First-principles data

When the Co-Ir-Ga compound CoIr<sub>3</sub>Ga<sub>4</sub> (Im-3m) is calculated with BEEF-vdW, the net magnetic moment is 0.07 μB/atom.
When manganese rhodium oxide (MnRhO<sub>4</sub>) (P2<sub>1</sub>) is calculated with vdW-DF-cx, the net magnetic moment is 0.38 μB/atom.